First-principles data

SiSe2 [P-4m2], 2D sheet, 1L nanosheet by rSCAN => CBM depth below vacuum 3.66 eV
(1 1 0)-oriented Co2P2O7 surface [C2/m], 15.0 Å thick by r2SCAN (remark: doubtful: the cell isn't fully relaxed) => E_surf 0.47 J/m²
ordered ZrTa0.5Nb0.5Ni2Ge4 [I4mm] by HSE06 => calculated bandgap 0.00 eV
intermetallic MnNi2Al4 [R-3m], neutral vacancy on the manganese sublattice, 28 atoms per supercell, pure elements as reference by r2SCAN => defect formation energy 0.44 eV